At the GGA-PBEsol level, VCrFe$_4$Pt$_{18}$ [#139] (remark: not the ground state) shows an energy of mixing from VFe2Pt9 and CrFe2Pt9 in the P4/mmm structure of -0.089 meV/atom, a Poisson's ratio (Hill average) of 0.319, a longitudinal speed of sound in a polycrystal of 4.686 km/s, a transverse speed of sound in a polycrystal of 2.414 km/s and an elastic Debye temperature of 330.8 K.